Calculations on the H interstitial at the interface of coherently strained Si0.75Ge0.25 on Si(001) (4.1 Å into the Si0.75Ge0.25 from interface 1, bonded to 1 Ge + 1 Si at charge +1, bonded to 1 Si at charge -1) with TASK (remark: one site in one model; shallow levels aren't counted) yield a stable charge with the Fermi level at the VBM of Si0.75Ge0.25 of 1 e and a stable charge with the Fermi level at the CBM of Si0.75Ge0.25 of -1 e.
Calculations on H interstitial near the interface of SiO2 and Si0.75Ge0.25(001) strained to Si (1.9 Å into the amorphous SiO2 from interface 2, bonded to 1 O at charge +1, bonded to 1 Si at charge -1) with r2SCAN (remark: one site in one model; shallow levels aren't counted; a lower state of another sort isn't counted; its depth differs with its charge) yield a stable charge with the Fermi level at the VBM of Si0.75Ge0.25 of 1 e and a stable charge with the Fermi level at the CBM of Si0.75Ge0.25 of -1 e.
With HISS, we obtain for a Si dangling bond backed by two Si and one Ge near the interface of the HfO2/SiO2 stack on Si0.75Ge0.25(001) strained to Si (0.5 Å into the Si0.75Ge0.25 from interface 1, the upper (001) face of Si0.75Ge0.25 against SiO2) (remark: one site in one model; shallow levels aren't counted) a stable charge with the Fermi level at the VBM of Si0.75Ge0.25 of 0.00 e and a stable charge with the Fermi level at the CBM of Si0.75Ge0.25 of -1 e.